Simulation summary

When tetragonal TlS(100) surface (#140) (3.8 Å film) is calculated with hybrid DFT (HSE06), the computed bandgap is 1.91 eV. When bulk TlS (I4/mcm) is measured, the band gap is 0.9 eV. We ran DFT (PBEsol) on Hf2ZrCoCu2Al3(110) surface (#38) (5.6 Å film) and found that its computed bandgap is 0.00 eV. We ran hybrid DFT (HSE06) on CuIn4(001) surface (#125) (11.5 Å film) and found that its computed bandgap is 0.00 eV. When the (110) surface of RhPt4Al5 (P4/m) (4.8 Å film) is calculated with PBEsol+DMFT, the computed bandgap is 0.00 eV.